DFT results

With r2SCAN+rVV10, we obtain for HgGa2Te4 (I-42m) a calculated E_g of 0.7 eV. Calculations on MnPd3Cu4 (Immm) with r²SCAN yield a net magnetization of 0.0 Bohr magnetons per atom. Calculations on Ge1 O32 Pb16 Ti7 (Cm) with r2SCANh yield a ΔE_f of -2.0 eV per atom. With r²SCAN, we obtain for the niobium palladium selenide NbPd15Se32 (P1) a site magnetic moment (max.) of 0.59 μ_B, a saturation magnetization of 0.00 T, a modulus of the electron spin polarization P(E_F) of 0.00 % and an energy advantage of parallel spin alignment over the best alternative arrangement of -4 meV per magnetic atom. Calculations on a (121) slab of calcium nickel boride CaNi5B2 (Immm) (nonmagnetic calculation) with r²SCAN yield a work function Φ of 4.2 eV. Calculations on the lutetium tantalum oxide LuTa3O9 (P2_1/m) with r²SCAN yield a high-frequency dielectric constant ε_∞ of 4.91, a lowest optical phonon frequency ω_opt(Γ) of -33 cm^-1 and a maximum phonon frequency ω_max at Γ (with NAC) of 956 cm^-1. Calculations on a (210) slab of HoRh2 intermetallic (Fd-3m) with r²SCAN yield a surface energy of 2.0 J/m². With r²SCAN, we obtain for the rubidium titanium tungsten oxide Rb2TiW3O12 (R-3m) a ρ_calc of 5.95 g/cc, an energy above the lowest-energy combination of other phases of 16 meV/atom and a cohesive energy per atom of 6.10 eV per atom.